Calculated properties

DFT (r2SCAN) run on Sr8In2Ge (C2/m) finished: DOS at the Fermi level = 0.35 per eV per atom
r²SCAN+rVV10 run on AuAsTe2 (P2) finished: computed E_gap = 0.6 eV
r²SCAN+rVV10 run on BaMg2BiSb (P3m1) finished: electron effective mass = 0.35 mₑ
DFT (r2SCAN) run on hexagonal YPd6As4 (P-6m2) finished: closest Pd–As contact distance = 2.44 Å, closest Y–As contact distance = 3.09 Å
DFT (r2SCAN) run on tetragonal YZn11 (I41/amd) finished: orbital-resolved DOS at E_F for Y 4d (eV⁻¹ per Y atom) = 0.68, orbital-resolved DOS at E_F for Zn 3d (eV⁻¹ per Zn atom) = 0.006
DFT (r2SCAN) run on orthorhombic Sr4Pd3Zn (Pmm2) finished: closest Pd–Zn contact distance = 2.58 Å, smallest palladium–palladium separation d_min = 2.81 Å, closest Sr–Pd contact distance = 3.15 Å
DFT (r2SCAN) run on Na2AgAlAs2 (Ibam) finished: computed smallest direct gap = 0.93 eV
DFT (r2SCAN) run on tetragonal SrCu4Au8 (I4/mmm) finished: cell volume per atom = 17 Å3/atom
DFT (r2SCAN) run on ScNi5 (Cmmm) finished: smallest nickel–nickel separation d_min = 2.42 Å, closest Sc–Ni contact distance = 2.56 Å
DFT (r2SCAN) run on rhombohedral Ni3ZnGa3 (R-3m) finished: 400–700 nm absorption cross section per volume of a sphere in water in the small-particle limit = 26 μm²/μm³, 700–1350 nm absorption cross section per volume of a sphere in water in the small-particle limit = 6.3 μm²/μm³
DFT (r2SCAN) run on rhombohedral CaIr(BO3)2 (R-3) finished: electron DOS effective mass = 8.5 mₑ, conduction band effective density of states N_c at 300 K = 6.2e+20 cm^-3, energy offset of the next same-spin conduction band = 2.65 eV, hole effective mass = 8.1 mₑ, hole DOS mass m_dh = 12 mₑ, effective density of states at the valence band edge at 300 K = 9.8e+20 cm^-3
DFT (r2SCAN) run on orthorhombic Sr3Ag4Sn4 (Immm) finished: lightness (L*) = 76, a* = 8, CIE b* = 7, C*_ab = 10
DFT (r2SCAN) run on triclinic Cr4Al8Si3 (P-1) finished: orbital-resolved DOS at E_F for Cr 3d (eV⁻¹ per Cr atom) = 0.51, orbital-resolved DOS at E_F for Al 3p (eV⁻¹ per Al atom) = 0.091, orbital-resolved DOS at E_F for Si 3p (eV⁻¹ per Si atom) = 0.053
DFT (r2SCAN) run on Mg2Ni2In3 (C2/m) finished: Ni quadrupolar coupling magnitude = 6.97 MHz, Ni NQR frequency ν_NQR (highest line) = 3.49 MHz
DFT (r2SCAN) run on YMgNi10 (Pmmm) finished: plasma energy = 4.10 eV, rms Fermi velocity ⟨v_F²⟩^(1/2) = 3.22 ×10⁵ m/s, resistivity–mean free path product (ρλ) = 11.2 ×10⁻¹⁶ Ω m², lowest free-carrier plasma energy = 3.83 eV, maximum Drude plasma frequency = 4.33 eV, product of bulk resistivity and mean free path (ρ_0λ) along the optimal axis = 9.10 ×10⁻¹⁶ Ω m²
DFT (r2SCAN) run on V12FeSn3 (Pmmm) finished: EFG tensor eigenvalue V_zz for Fe = -0.80 ×10²¹ V/m², η of the EFG at Fe = 0.87
DFT (r2SCAN) run on hexagonal CaPd6Al4 (P-6m2) finished: ΔE_f = -0.9 eV/atom
DFT (r2SCAN) run on rhombohedral FeTi3Te6 (R-3) finished: mean Fe Bader volume = 13.0 Å3, mean Ti Bader volume = 11.3 Å3, mean Te Bader volume = 34.4 Å3
DFT (r2SCAN) run on tetragonal LiAcMgPt2 (I-4m2) finished: orbital-resolved DOS at E_F for Ac 6d (eV⁻¹ per Ac atom) = 0.70, orbital-resolved DOS at E_F for Ac 5f (eV⁻¹ per Ac atom) = 0.13, orbital-resolved DOS at E_F for Pt 5d (eV⁻¹ per Pt atom) = 0.15
DFT (r2SCAN) run on orthorhombic ZrCo5Zn7 (Imm2) finished: mean Zr Bader volume = 14.7 Å3, mean Co Bader volume = 12.7 Å3, mean Zn Bader volume = 13.6 Å3
DFT (r2SCAN) run on tetragonal LaY2Sn (P4/mmm) finished: unscreened free-electron (Drude) plasma energy = 3.53 eV, lowest plasmon energy ħω_pl = 12.71 eV, quasi-static Q_LSPR (−ε_1/ε_2) at 633 nm = 0.22, solar absorptivity of the opaque material = 43 %, T_vis of a 10 nm film = 30 %, width of the hyperbolic region = 0.00 eV
DFT (r2SCAN) run on monoclinic Hf3Ni2Si4 (C2/m) finished: 400–700 nm absorption cross section per volume of a sphere in water in the small-particle limit = 13 μm²/μm³, 700–1350 nm absorption cross section per volume of a sphere in water in the small-particle limit = 4.9 μm²/μm³
DFT (r2SCAN) run on γ′-TiCo3 finished: G = 63.4 GPa, Young's modulus = 172 GPa, Poisson's ratio σ = 0.36, ρ = 8.08 g/cm3, bulk modulus = 201 GPa, universal anisotropy factor A_U = 7.8
r²SCAN+rVV10 run on C15H12Cl2N2O3 (Cc) finished: VB1–VB2 splitting = 0.00 eV
DFT (r2SCAN) run on Mg3Rh4Ge (I4/mmm) finished: cell volume per atom = 14 Å3/atom
DFT (r2SCAN) run on tetragonal WCrB2 (I-4m2) finished: ΔE_f = -0.4 eV/atom
r²SCAN shifted to the HSE06 gap run on orthorhombic strontium chromate (Cmcm) finished: direct optical absorption onset E_onset at 1 μm⁻¹ = 4.06 eV, computed optical absorption onset relative to E_g = 0.16 eV, direct optical absorption onset E_onset at 10 μm⁻¹ = 4.30 eV, direct contribution to the absorption coefficient at 589 nm = 0.00 per μm, ideal solar cell efficiency η (thickness L = 0.5 μm, direct absorption) = 0.0 %
DFT (r2SCAN) run on theta-Cr7Al45 finished: cell volume per atom = 15 Å3/atom
r²SCAN+rVV10 run on orthorhombic RbCuUTe3 (Cmcm) finished: Cu quadrupolar coupling magnitude = 2.37 MHz, Cu NQR frequency ν_NQR (highest line) = 1.19 MHz
DFT (r2SCAN) run on tetragonal EuAg4In8 (I4/mmm) finished: DOS at the Fermi level = 0.31 per eV per atom
DFT (r2SCAN) run on Sc2AuSi3 (Fmmm) finished: G = 55.7 GPa, Young's modulus = 144 GPa, Poisson's ratio σ = 0.29, ρ = 5.81 g/cm3, bulk modulus = 105 GPa, universal anisotropy factor A_U = 0.57
DFT (r2SCAN) run on cubic MnCoRuZn (F-43m) finished: Mn 3d orbital occupancy per atom = 5.6, Mn 3d-band center vs. E_F (occupied states) = -2.50 eV, Co 3d orbital occupancy per atom = 7.8, Co 3d-band center vs. E_F (occupied states) = -2.05 eV, Ru 4d orbital occupancy per atom = 7.7, Ru 4d-band center vs. E_F (occupied states) = -2.37 eV